DFT results

monoclinic Y6In2GaP3 (space group C2/m, no. 12), (010) biaxial strain, ε∥ = +1%, ε⊥ = 0 by PET-OMat-S (machine-learned potential) => elastic strain energy 2.083 meV atom⁻¹, mean biaxial stress (tension positive) 1.274 GPa
hexagonal Zr2PtPdSi2 (space group P-6m2, no. 187) by DFT-PBEsol => electronic DOS in a window of about ±0.2 eV centered on the Fermi energy 0.762 states/eV per atom, modulus of rigidity (Hill average) 50.49 GPa, Young's modulus (Voigt–Reuss–Hill average) 135.9 GPa, elastic stiffness constant C11 311.8 GPa, elastic stiffness constant C12 143.9 GPa, elastic stiffness constant C13 146.1 GPa
tetragonal LiAlSnS4 (space group I-4, no. 82) by DFT (r2SCAN) => frequency of the lowest Γ-point optical mode (negative values denote imaginary frequencies) 107.3 cm^-1
monoclinic Rb4Pd2SeS3 (space group Cm, no. 8) by DFT-PBEsol => polycrystalline shear wave velocity 1.896 km/s, Debye temperature from elastic constants 211.6 K